Task: estimate the GGA-PBEsol result for NbZr₂O₆ (space group I4/mmm).
Answer: ΔHf -3.16 eV/atom

Q: What does GGA-PBEsol give for HgBiAlTe₄ (space group I4̄)?
A: The ΔHf is -0.17 eV/atom.

Q: What does LAK give for Ti3Ge3S2O2 (space group C2) (remark: doubtful: it includes the strain energy of another functional's geometry)?
A: The ΔHf is -0.98 eV/atom.

Q: What does r²SCAN give for Ta₄AlTe₄Se₄ (space group F4̄3m)?
A: The ΔHf is -0.70 eV/atom.

Task: estimate the optB88-vdW result for W2STe3 (space group P3m1).
Answer: ΔHf -0.18 eV/atom

Task: estimate the PBE+D3(BJ) result for CsP₂BiSe₆ (space group P2₁) (remark: doubtful: it includes the strain energy of another functional's geometry).
Answer: ΔHf -0.40 eV/atom

Q: What does r²SCAN give for PbCaZrHfO₆ (space group F4̄3m) (remark: doubtful: it includes the strain energy of another functional's geometry)?
A: The ΔHf is -3.14 eV/atom.

Task: estimate the GGA-PBE result for Sc₂Ni₂N₃Cl₃ (space group P6̄m2).
Answer: ΔHf -0.56 eV/atom

Task: estimate the MS2 result for TaRuCoAl (space group P4mm) (remark: doubtful: it includes the strain energy of another functional's geometry).
Answer: ΔHf -0.48 eV/atom

Task: estimate the PET-OMat-S (machine-learned potential) result for AuLiI₂ (space group R3m).
Answer: ΔHf -0.69 eV/atom

Task: estimate the r²SCAN result for LiBaBiTeO₆ (space group F4̄3m).
Answer: ΔHf -1.76 eV/atom

Q: What does SevenNet-l3i5 (machine-learned potential) give for Mn₃CoNi₈ (space group P4/mmm)?
A: The ΔHf is -0.08 eV/atom.

Task: estimate the GGA-PBEsol result for HfSi₃O₈ (space group C222).
Answer: ΔHf -2.78 eV/atom

Q: What does GGA-PBE give for SrZrO₂S (space group P4/mmm)?
A: The ΔHf is -2.68 eV/atom.

Task: estimate the GGA-PBEsol result for RuFe3Si4 (space group R3).
Answer: ΔHf -0.63 eV/atom

Task: estimate the PET-MAD-S 1.6 (machine-learned potential) result for RbNaS (space group P4/nmm).
Answer: ΔHf -1.31 eV/atom

Q: What does GGA-PBE give for CdZn5O6 (space group Cm)?
A: The ΔHf is -1.51 eV/atom.

Task: estimate the LDA result for Hg3ZnSSe3 (space group R3m) (remark: doubtful: it includes the strain energy of another functional's geometry).
Answer: ΔHf -0.31 eV/atom

Q: What does PET-OMat-S (machine-learned potential) give for In₂Ga₃BSb₆ (space group Pmm2)?
A: The ΔHf is 0.03 eV/atom.

Q: What does GGA-PBE give for cubic BaSnO₃ (space group Pm3̄m)?
A: The ΔHf is -2.05 eV/atom.

Q: What does GGA-PBE give for Ca₃Ni₇C₂ (space group P6₃/mmc)?
A: The ΔHf is -0.16 eV/atom.

Q: What does PET-OMAD-S (machine-learned potential) give for CaCd₂AsBi (space group P3m1)?
A: The ΔHf is -0.43 eV/atom.

Q: What does r2SCAN+D3(BJ) give for InB₅N₄P₂ (space group Amm2)?
A: The ΔHf is 0.05 eV/atom.

Q: What does GGA-PBEsol give for LiCaZn₂ (space group F4̄3m)?
A: The ΔHf is -0.12 eV/atom.